Simulation summary

Q: What does PET-OMat-S (machine-learned potential) give for AlNiZrHf (F-43m, #216)?
A: The cell volume per atom is 18 A^3/atom.

Q: What does DFT-PBE give for SrCsCl3 (P1, #1)?
A: The cell volume per atom is 38 A^3/atom.